reaction Hf(HN(CH3)2)(N(CH3)2)(NH2)(Cp)* → Hf(N(CH3)2)(NH2)(Cp)* + HN(CH3)2* on Hf/N-terminated HfN(100); optB88-vdW//rev-vdW-DF2 (remark: this method puts whole depositions too far uphill); energy change of the surface reaction, each species adsorbed on its own: -0.80 eV
BAs:Si (F-43m, [Si] = 1.1×10²¹ cm⁻³, 3.12% of the B sublattice), periodic dopants in charge state q = 0, undoped lattice parameters from r2SCAN, w/o SOC; TASK on r²SCAN geometries (remark: not checked against measurements); energy shift on doping of the lowest component of the split conduction band minimum: -0.136 eV; Bloch spectral weight of the lowest-lying level of the split CB edge: 82 %; dopant-induced shift of the second-lowest CBM sublevel: -0.071 eV; spectral weight carried by the second-lowest level arising from the conduction-band-edge splitting: 17 %
bixbyite Y2O3, complex formed by a germanium dopant on an yttrium site and a nitrogen dopant on an oxygen site (Ge_Y–N_O), charge -1, spin 1/2, on the Y site with 6 O at a mean 2.28 Å, about C1 symmetry, nucleus: O with 3 Y at 2.19 to 2.20 Å, 2.9 Å from the atom with the most spin; DFT-HSE06 (remark: this charge is never the stable one); PAW-sphere p spin population of the atom: 0.024 electrons
HfZrO4 (Pc), Si on Hf's site next to Ta on Hf's site, an ordered alloy, in its lowest form at each charge; DFT-HSE06 (remark: its two charges lie on unlike sites or axes; not checked against measurements); ε(+1/-1) − E_VBM at ΔV/V = -1.5% (hydrostatic): 4.869 eV; ε(+1/-1) − E_VBM at ΔV/V = +1.5% (hydrostatic): 4.784 eV; Fermi level above EV at which the stable charge state changes between +1 and -1, with +2% biaxial strain in the (001) plane: 4.781 eV; (+1/-1) charge transition level above the VBM at -1% strain under uniaxial stress along [100]: 4.801 eV; (+1/-1) charge transition level above the VBM at +1% strain under uniaxial stress along [100]: 4.841 eV
the reaction WO(OH)Cl2* + H* → WOCl2* + H2O* on W(110); RPBE//rev-vdW-DF2 (remark: this method puts whole depositions too far uphill); energy change of the surface reaction, each species adsorbed on its own: 1.07 eV
CoAl (Pm-3m), V_Al–He complex, He coordinated by 8 Co and 6 Al; RPBE on rescaled r²SCAN geometries (remark: not checked against measurements; run without spin, though r2SCAN would give the crystal moments); interstitial He–vacancy binding energy without zero-point correction (positive = attractive): 3.56 eV; He–vacancy binding energy (relative to interstitial He, positive for attraction, with r2SCAN ZPE correction): 3.57 eV
gas-phase dissociative electron attachment e⁻ + P(NH2)(NHtBu)2 → P(NH2)(NHtBu) + NHtBu⁻; ωB97M-V//ωB97X-D3(BJ) (remark: not checked against measurements); reaction threshold energy from thermochemistry at 0 K: 2.54 eV
isolated slab with 8 metal-atom layers built from bulk P42/nmc HfO2 in the (112) orientation, Miller indices referred to a 3.6 × 3.6 × 5.2 Å cell, 1 HCl adsorbed per 36 Å² surface cell on each side; r²SCAN+rVV10 (remark: not checked against measurements; the bare film is only metastable; it may have no barrier to the lower form; sensitive to the arrangement of H; only metastable); ionisation energy change ΔIE from the bare film (bulk band-edge reference, two-face average): 2.64 eV
c-In2O3, sodium dopant on an indium site (Na_In), on In bonded to 6 O at 2.19 Å on average, magnetization 1 μB per cell at charge +1 and 0 μB per cell at charge 0; DFT-HSE06 (remark: the same atoms are lower as another defect; such energies were too low in their lab check); vertical emission energy for radiative electron capture at charge state +1: 1.01 eV
amorphous In-Zn-O with In:Zn = 2:1, O atom (bonded to 3 In and 1 Zn; 3.66 Å from the defect) at an O vacancy (charge 0; the missing O was bonded to 3 In; nearest metals In at 1.6 Å, In at 2.0 Å, In at 2.1 Å, Zn at 3.6 Å and Zn at 3.6 Å); DFT-r2SCAN (remark: such values missed their lab check; a learned potential made the glass); ¹⁷O QCC (C_Q): 2.17 MHz; asymmetry parameter of the nuclear quadrupole interaction: 0.57
AlN, complex formed by a germanium dopant on an aluminum site and a lithium dopant on an aluminum site (Ge_Al–Li_Al), charge +1, spin 1, about C1 symmetry, nucleus: N with 3 Al at 1.89 to 1.90 Å and 1 Li at 2.30 Å, 3.45 Å from the atom with the most spin; DD-PBE0 on HSE06 geometries (remark: the ground state is unsure); isotropic part of the nitrogen-14 hyperfine tensor: 9.99 MHz; ¹⁴N dipolar HFCC A_dip (A∥ = A_iso + 2A_dip): 17.0 MHz; ¹⁴N quadrupole coupling constant e²qQ/h: 5.41 MHz; net unpaired spin inside the atomic Voronoi polyhedron: 0.732 electrons
amorphous oxide with a metal composition of In:Ga:Zn = 1:1:2, O atom (bonded to 2 In and 2 Zn; 3.26 Å from the defect) at interstitial H (charge +1; as a hydroxyl; nearest metals Zn at 2.5 Å, Zn at 2.5 Å, In at 2.7 Å, In at 2.7 Å and In at 2.7 Å); HSE06 on r²SCAN geometries (remark: such values missed their lab check; a learned potential made the glass; includes a lasting rearrangement of the glass); ¹⁷O QCC (C_Q): -2.82 MHz
clean (10-10) facet of GaN, ordered monolayer of the alcohol C10H5F17O (R-OH → RO* + H*, R = 1H,1H,2H,2H-perfluorodecyl, H* on a surface anion), 2.03 molecules per square nanometre, with 1 in the computational cell; rev-vdW-DF2; number of gauche defects in the chains: 0 per cell; average number of molecule–surface bonds: 1 per molecule; bond distance between the adsorbate O and the surface Ga: 1.85 Å
AlF2(a) → AlF(a) + F(a) on the Pt(111) facet; rev-vdW-DF2; Al-F bond length in the transition state (breaking bond): 4.25 Å; imaginary frequency of the transition state (magnitude, rigid slab): 44 cm⁻¹; Q_ads^TS (Bader, net): 0.78 e; ZPVE correction to the forward barrier height: -0.02 eV
sapphire (Al2O3), nickel interstitial (Ni_i), charge +3, spin 1/2, about Ci symmetry, nucleus: Al with 6 O at 1.80 to 1.98 Å and 1 Ni at 2.28 Å, 2.28 Å from the atom with the most spin, mean of 2 alike; PBEsol on HSE06 geometries; aluminum-27 nuclear quadrupole coupling eQV_zz/h: -1.41 MHz; net unpaired spin inside the atomic Voronoi polyhedron: -0.002 electrons
orthorhombic Hf0.5Zr0.5O2 capacitor with TiN(111) electrodes, Ti atom (bonded to 5 N at 2.05 to 2.16 Å and 1 O at 2.18 Å; bonded to the added O; 2.4 Å into the electrode from the electrode's outer plane that the polarization points towards) at O on N's site (1.2 Å into the electrode from the electrode's outer plane that the polarization points towards) in a stack; LAK ΔSCF on r²SCAN geometries (remark: atoms' shifts narrowly missed their lab check; one small model of the interface; the stack's own moments are left out); Ti 2p3/2 XPS peak position in binding energy (EF = 0, calibrated to one measured peak): 455.11 eV; Ti 2p CLS vs. the average BE in the defect-free electrode interior: 0.12 eV
hydroxyl-terminated MgO(111) with 13.1 bridging OH groups per square nanometer, B atom (bonded to 3 Cl, and to O of the surface) of intact adsorbed BCl3, 1.09 nm⁻² coverage; HSE06 ΔSCF on r²SCAN+rVV10 geometries (remark: its lab check passed, but had no case like this; a bond of the surface opens); B 1s core ionization energy (relative to the vacuum level of the surface with no adsorbate, calibrated using one experimental peak): 195.29 eV
antipolar orthorhombic (Pbca) ZrO2 co-doped with 6.25 cat.% Si and 6.25 cat.% Sn, fully relaxed, single Zr28Si2Sn2O64 SQS; DFT (LDA) (remark: not checked against measurements); minimum pseudocubic lattice parameter: 4.963 Å; bpc (apc ≤ bpc ≤ cpc): 5.029 Å; longest pseudocubic lattice parameter: 5.173 Å
lithium-doped HfO2 in the polar Pca2_1 phase, Li on 6.25% of cation sites with compensating V_O on 4.69% of O sites, fully relaxed, one Hf30Li2O61 SQS, uniform shift-across (SA) switching path through Pbcm, O passing through the cation planes; HSE06 on r²SCAN+rVV10 geometries; computed electronic band gap (at the transition state): 4.98 eV
HCOOH* → HCO* + OH* on C2H5-precovered Ru(10-15) (5.9 C2H5/nm²), A = 1.35 nm²; RPBE//rev-vdW-DF2 (remark: the layer rearranges into a higher form than its reference, and a lower one may exist; the layer rearranges into a lower form than its reference; the layer has a lower arrangement that the search missed; the barrier may be too high, as the path starts above the reactants' lowest state; the search may have missed a lower arrangement of the layer); reverse barrier referenced to the products adsorbed separately: 1.34 eV
onefold-coordinated O atom bonded to a single Si near the interface of amorphous SiO2 on monolayer MoS2, 1.1 Å into the amorphous SiO2 from interface 2, total charge 0, reaction: O-H + H′2 → O-H′ + HH′; RPBE (remark: one path at one site in one model; the same calculation in HSE06 missed its lab check); Ea,fwd: 3.04 eV; reverse activation energy: 2.98 eV; energy change of the reaction (products minus reactants): 0.06 eV
TiAlN2 (I41/amd), Rh migration by the vacancy mechanism, an ordered alloy, on N's site, paired with a vacancy of N; PBEsol on r²SCAN geometries (remark: the same calculation in r2SCAN missed its lab check; diffusion in real samples may be far faster); Ea for diffusion, equilibrium cv, vs. N2: 6.42 eV
V_O near the a-Al2O3/1L-MoS2 interface, 1.5 Å into the amorphous Al2O3 from interface 1, total charge +2, reaction: H in the O vacancy + H on a nearby anion → the vacancy + H2; r²SCAN+rVV10 + transition-state theory with a kT/h prefactor (remark: one path at one site in one model; may include a change elsewhere in the stack; the products have a lower arrangement; not checked against measurements); log10(k_reverse [s⁻¹]) at 125 °C, incl. ZPE: 4.2; log10(k_reverse [s⁻¹]) at 400 °C, incl. ZPE: 8.0
monoclinic ZrO2, molybdenum dopant on a zirconium site (Mo_Zr), charge -1, spin 3/2, about C1 symmetry, nucleus: O with 2 Zr at 2.04 to 2.08 Å and 1 Mo at 2.06 Å, 2.06 Å from the atom with the most spin; r²SCAN on HSE06 geometries; net unpaired spin inside the atomic Voronoi polyhedron: 0.071 electrons